First-principles data

1. zirconium titanium hydride ZrTiH4 (space group C2/m), Bi_Zr, substituted fraction x = 1/4: vdW-DF-C09 (remark: doubtful: it includes the strain energy of another functional's geometry) energy of substitution 4.51 eV
2. In5AlP5As (space group P3m1), Cd_Al, substituted fraction x = 1/4: PBE (remark: doubtful: it includes the strain energy of another functional's geometry) energy of substitution 1.39 eV
3. ruthenium iridium oxide RuIrO4 (space group P-42_1m), Bi_Ru, substituted fraction x = 1/4: MACE-MPA-0 (machine-learned potential) energy of substitution 0.87 eV
4. V2CN (space group P4/mmm), P_C, substituted fraction x = 1/8: PBE energy of substitution 1.73 eV
5. magnesium zinc oxide MgZn3O4 (space group P3m1), Ga_Zn (site 1 of 3), substituted fraction x = 1/12: PBE energy of substitution -0.13 eV
6. lanthanum nickel arsenide LaNi2As2 (space group Cmme), Zn_Ni (4-fold site), substituted fraction x = 1/12: PBEsol energy of substitution 0.60 eV
7. nickel monosulfide (space group P-3m1), Cl_S, substituted fraction x = 1/18: PBE energy of substitution 0.35 eV
8. Co4GeSi3 (space group R3), In_Ge, substituted fraction x = 1/4: PBEsol energy of substitution 1.70 eV
9. gallium indium nitride Ga2InN3 (space group R3), As_N (site 1 of 4), substituted fraction x = 1/12: MACE-MPA-0+D3(BJ) (machine-learned potential) energy of substitution 1.79 eV
10. hafnium titanium oxide HfTi3O8 (space group C222), Nb_Ti (site 1 of 2), substituted fraction x = 1/9: PBE (remark: doubtful: it includes the strain energy of another functional's geometry) energy of substitution 1.43 eV
11. ZnCr2O2Se2 (space group Cm), Bi_Se (site 2 of 3), substituted fraction x = 1/8: r²SCAN (remark: doubtful: it includes the strain energy of another functional's geometry) energy of substitution 2.68 eV
12. BiSb3Te6, Cl substituting for Te (site 2 of 6) in a sheet, 1 in 12: PET-OMat-S (machine-learned potential) energy of substitution -0.65 eV
13. cubic BaSnO3 (space group Pm-3m), Zr substituting for Sn, 1 in 7: PBEsol energy of substitution -5.81 eV
14. YCo2B2 (space group I4/mmm), Mn substituting for Co, 1 in 10: PBE (remark: doubtful: it includes the strain energy of another functional's geometry) energy of substitution 0.62 eV
15. lithium niobium oxide Li5NbO5 (space group C2/m), Pb_Li (site 2 of 3), substituted fraction x = 1/15: MACE-MPA-0+D3(BJ) (machine-learned potential) energy of substitution 3.51 eV
16. schafarzikite-type NiSb2O4, Bi_Sb, substituted fraction x = 1/8: PBEsol (remark: not the ground state) energy of substitution 0.42 eV